We ran r2SCAN+rVV10 on m-HfO2 (space group P21/c) with substitutional Gd at 6.25% and Si at 3.12% of cation sites plus charge-compensating vacancies at 1.56% of O sites (stress-free, one quasi-random Hf29Gd2SiO63 cell) and found that its mean Bader charge of Gd is 2.19 e, its mean Bader charge of Hf is 2.72 e, its mean Bader charge of Si is 3.30 e and its mean Bader charge of O is -1.37 e.
We ran r²SCAN on an interstitial O2 molecule in amorphous In-Ga-Zn oxide (In:Ga:Zn = 1:3:6) (at a site beside a void where it rests at charge 0 as a triplet O2 molecule, with O bonded to no metal, and O bonded to no metal, Fermi level at the conduction band minimum, against O2 gas) (remark: a learned potential made the glass; not checked against measurements, and a related check on crystals missed; without dispersion; one site in one model) and found that its formation energy (charge 0) is 0.76 eV and its formation energy (charge -1) is -0.04 eV.